Calculated properties

Compound & Symmetry & Method & Result \\
\hline
orthorhombic titanium molybdenum carbide (Ti$_{3}$MoC$_{4}$) & Pmmm & PBE & V/N 10.2 Å³ per atom \\
ScTaS4 & P2 & r2SCAN+rVV10 & frequency of the lowest-lying optical mode 90 cm^-1; maximum zone-center phonon frequency with LO-TO splitting 386 cm^-1 \\
orthorhombic thallium mercury gallium telluride (Tl$_{2}$HgGaTe$_{5}$) & Imm2 & r2SCAN+rVV10 & total magnetic moment per atom 0.00 Bohr magnetons per atom \\
MgCN2 & R-3m & DD-r2SCANH & calculated E$_{g}$ 6.64 eV \\